Simulation summary

[r2SCAN+rVV10] Cs2HgSeBr6 (space group I4/mmm): ⟨q_Bader⟩(Cs) = 0.88 e, ⟨q_Bader⟩(Hg) = 0.62 e, ⟨q_Bader⟩(Se) = 0.42 e, ⟨q_Bader⟩(Br) = -0.47 e
[r2SCAN meta-GGA] intermetallic Ti6RuSn2 (space group P-62m): closest Ti–Ru contact distance = 2.51 Å, closest Ti–Sn contact distance = 2.86 Å
[r2SCAN+rVV10] barium scandium chloride (Ba2ScCl7) (space group P2_1): valence-band separation Ev1 − Ev2 = 0.00 eV
[r2SCAN meta-GGA] intermetallic Sr8Ga2Sn (space group C2/m): incompressibility = 20 GPa
[r2SCAN meta-GGA] intermetallic NiZn8 (space group I4/mmm): ⟨q_Bader⟩(Ni) = -0.28 e, ⟨q_Bader⟩(Zn) = 0.04 e
[r2SCAN meta-GGA] intermetallic LaPd3Al5 (space group Cmcm): reflectance (λ = 450 nm) = 42 %, reflectance (λ = 550 nm) = 49 %, reflectance (λ = 633 nm) = 59 %, reflectance (λ = 650 nm) = 61 %
[r2SCAN meta-GGA] barium bismuth copper oxide (Ba4Bi3CuO12) (space group Im-3m): magnetization = 0.019 T, spin polarization of the density of states at the Fermi level = -73 %
[r2SCAN meta-GGA] CaLa3Ir2 (space group Ibam): reflectance (λ = 450 nm) = 39 %, reflectance (λ = 550 nm) = 35 %, reflectance (λ = 633 nm) = 45 %, reflectance (λ = 650 nm) = 48 %
[r2SCAN+rVV10 shifted to the HSE06 gap] barium strontium sulfide (Ba2SrS3) (space group P-3m1): static refractive index n(0) = 2.10, ion-clamped dielectric constant = 4.39, refractive index at a wavelength of 589 nm = 2.19, double refraction at long wavelengths = 0.004, Δn(589 nm) = 0.005, constringence = 15
[r2SCAN meta-GGA] Sr2AlRhO6 (space group Fm-3m) (remark: With all its spins parallel, the crystal lies 13 meV per spin above this order in r2SCAN, which is far more than in the model. So its spins don't follow the model, and none of these values can be relied on): site-averaged Rh spin moment (incl. induced contributions) = 1.72 Bohr magnetons
[r2SCAN meta-GGA] barium indium germanide (BaInGe) (space group P3m1): incompressibility = 40 GPa
[r2SCAN+rVV10] K2Sc2Bi2S (space group I4/mmm): magnitude of CQ(Sc) = 22.3 MHz, maximum scandium nuclear quadrupole resonance (NQR) frequency = 4.48 MHz, principal component of the electric field gradient at the bismuth site = -5.77 ×10²¹ V/m², quadrupole asymmetry parameter for bismuth = 0.00, magnitude of CQ(Bi) = 58.9 MHz, maximum bismuth nuclear quadrupole resonance (NQR) frequency = 9.81 MHz
[r2SCAN meta-GGA] Ca2Ni4Ge3Si (space group P-4m2): lightness (L*) = 80, CIELAB a* = 1, color parameter b* = 13, CIE 1976 a,b chroma = 13
[r2SCAN meta-GGA] AgBS2O8 (space group P4/ncc): r2SCAN band gap without spin-orbit coupling = 4.23 eV
[r2SCAN meta-GGA] Sm3CuSiS7 (space group P6_3): principal component of the electric field gradient at the copper site = 8.65 ×10²¹ V/m², quadrupole asymmetry parameter for copper = 0.00, magnitude of CQ(Cu) = 46.0 MHz, maximum copper nuclear quadrupole resonance (NQR) frequency = 23.0 MHz, principal component of the electric field gradient at the silicon site = -0.94 ×10²¹ V/m², quadrupole asymmetry parameter for silicon = 0.00
[r2SCAN meta-GGA] La2MnZrS6 (space group P21/c): hole effective mass at 15 degrees from the crystallographic c direction = 2.0 m₀, hole eff. mass (b direction) = 4.3 m₀, hole mass 15° off the bc-plane normal = 5.8 m₀
[r2SCAN+rVV10] barium gold scandium selenide (BaAuScSe3) (space group P2_1/m): calculated minimum vertical gap between the valence and conduction bands = 0.38 eV, calculated SOC-corrected band gap = 0.34 eV
[r2SCAN meta-GGA] zirconium niobium germanide (Zr2NbGe) (space group P4/mmm): average volume of zirconium atoms by Bader partitioning = 16.2 Å3, average volume of niobium atoms by Bader partitioning = 22.1 Å3, average volume of germanium atoms by Bader partitioning = 22.8 Å3
[r2SCAN meta-GGA] intermetallic Ca2Fe2Ni15 (space group R-3m): heat of formation = -0.07 eV per atom
[r2SCAN meta-GGA] intermetallic Y6Fe2Zn (space group Immm): average volume of yttrium atoms by Bader partitioning = 22.4 Å3, average volume of iron atoms by Bader partitioning = 28.6 Å3, average volume of zinc atoms by Bader partitioning = 38.1 Å3
[r2SCAN+rVV10 shifted to the HSE06 gap] C5H10Br2O2 (space group P21/c): nb(589 nm) = 1.63, principal index of refraction at λ = 589 nm with vibration direction 38° from c = 1.70, index of refraction at 589 nm along a principal axis tilted 25° from a = 1.74
[r2SCAN+U] manganese vanadium oxide (Mn2VO5) (space group C2/c): energy above the convex hull = 35 meV per atom, volumetric mass density = 4.06 g/cc
[r2SCAN+U] strontium nickel platinum oxide (Sr2NiPtO6) (space group Cm): heat of formation = -1.80 eV per atom
[r2SCAN meta-GGA] intermetallic V7Al (space group Cmmm): density of states at the Fermi level = 1.16 per eV per atom
[r2SCAN meta-GGA] barium cerium palladium oxide (Ba4CePd3O12) (space group C2/m): mh* (⊥ ab plane) = 2.7 m₀, mh* along a = 4.4 m₀, hole eff. mass (b direction) = 5.2 m₀
[r2SCAN meta-GGA] Sc2Te3 (scandium(III) telluride) (space group R-3): r2SCAN band gap without spin-orbit coupling = 0.52 eV
[r2SCAN meta-GGA] NbC (niobium carbide) (space group P6_3/mmc): orbital-resolved DOS at EF for Nb 4d (eV⁻¹ per Nb atom) = 0.55, orbital-resolved DOS at EF for C 2p (eV⁻¹ per C atom) = 0.17
[r2SCAN+U] Na2Ni(SeO4)2 (space group P-1): local magnetic moment on Ni = 1.70 Bohr magnetons
[r2SCAN meta-GGA] lanthanum zirconium sulfide (LaZrS3) (space group Pnma): average volume of lanthanum atoms by Bader partitioning = 20.6 Å3, average volume of zirconium atoms by Bader partitioning = 13.1 Å3, average volume of sulfur atoms by Bader partitioning = 25.0 Å3
[r2SCAN meta-GGA] YAu2Zn3 (space group C2/m): free-carrier plasma frequency = 4.50 eV, r.m.s. Fermi speed = 6.24 ×10⁵ m/s, product of resistivity and mean free path = 16.4 ×10⁻¹⁶ Ω m², lowest Drude plasma frequency = 3.23 eV, largest principal value of ωp = 5.99 eV, ρλ along the most favorable axis = 9.39 ×10⁻¹⁶ Ω m²
[r2SCAN meta-GGA] ScFeGa (space group C2/m): heat of formation = -0.32 eV per atom
[r2SCAN meta-GGA] scandium hafnium nitride (Sc3HfN4) (space group Cmmm): elastic shear modulus = 181 GPa, elastic modulus (E) = 430 GPa, Poisson ratio (ν) = 0.19, volumetric mass density = 6.73 g/cc, K = 230 GPa, universal anisotropic index = 0.00